First-principles data

* solid Mn(C3HF4)(CO)5 (C3HF4 has SMILES FC(F)=[C-]C(F)F), molecular crystal, space group P21/c, Z = 4 in the primitive cell: rev-vdW-DF2 ⟨Mn–C⟩ 1.888 angstrom, minimum intermolecular F–C distance 3.05 angstrom, minimum intermolecular O–C distance 3.11 angstrom, minimum intermolecular O–H distance 2.58 angstrom, minimum intermolecular Mn–O distance 4.02 angstrom